YRu2O6 (space group P-31m), (0001)-oriented surface by r2SCAN (remark: may be polar) → surface energy 1.37 J/m^2
KFeP (space group P4/nmm), (001)-oriented surface by r2SCAN+rVV10 → WF 2.44 eV
AgBi3 (space group Imm2) by rev-vdW-DF2 → atomic volume 29.0 Å³/atom
BaSrPb2O6 (space group Pmc2_1) by r2SCAN → G 56 GPa, Young modulus 146 GPa
Mo2Ga2C (space group P63/mmc), (0001) surface by r2SCAN (remark: on (0001), with the saddle 0.36 eV below the gas) → ΔE‡_diss from H2O(g) (r²SCAN) 0.00 eV
N2S3O5 (space group P21/c), (021) surface by r2SCAN+rVV10 → surface energy 0.19 J/m^2
RbScCl3 (space group P6_3/mmc) by r2SCAN+rVV10 → calculated energy band gap 0.00 eV
MgV3O6 (space group P1) by r2SCAN+U → highest magnetic moment on any atom 1.47 μB, volume magnetization μ_0M 0.52 T, energy gain of the FM state over the most stable alternative spin configuration 2 meV per magnetic atom
Pt3Te2 (space group R32), (10-11)-oriented surface by r2SCAN → WF 4.54 eV
SrBiFeTiO6 (space group R3) by r2SCAN → bulk modulus K 120 GPa
AgMg2AlS4 (space group Pmn2_1) by HSE06 → calculated energy band gap 3.83 eV
Mg4Mo2O9 (space group P-3c1), (10-14)-oriented surface by r2SCAN → surface energy 1.06 J/m^2